Computed values

## methyl-terminated amorphous SiO2 with residual OH (2.8 Si-CH3 and 1.4 OH per nm²), a model of SiOCH, reaction O-H* + SiH3(NiPr2) → O-SiH3* + HNiPr2 (SiH3(NiPr2) = (diisopropylamino)silane), 1.45 nm² cell
HSE06-D3(BJ)//r²SCAN+rVV10 results
remark: not checked against measurements; one patch of a glass that a learned potential made; the slab may have a lower form
reaction energy to the adsorbed products, relative to the separated reactants: -1.32 eV
E(separated products) − E(separated reactants): -0.86 eV
ΔE_des (gaseous product): 0.46 eV

## W(CO)2(ads) → W(CO)(ads) + CO(ads) on W(110)
rev-vdW-DF2 results
remark: this method puts whole depositions too far uphill
reaction energy with each species adsorbed separately: 0.86 eV